Calculated properties

The initial uptake of Mo(CO)6 with no inhibitor on bare W(110) versus amorphous Si3N4 with 4.3 NH2 and 4.3 NH per nm² (precursor at 10 Pa) was studied in transition-state theory on r²SCAN+rVV10 (no better than guessing on published processes) (remark: this method missed its lab check on sticking probabilities; first steps on ideal surfaces, not a film's selectivity; one patch of a glass that a learned potential made; the slab has a lower form; this approach missed its lab check on selectivity; uptake on W(110) may be too high), where its log10 of the uptake rate ratio of W(110) to Si3N4 at 150 °C equals 11.8, its log10 of the uptake rate ratio of W(110) to Si3N4 at 250 °C equals 10.3 and its log10 of the uptake rate ratio of W(110) to Si3N4 at 350 °C equals 9.3.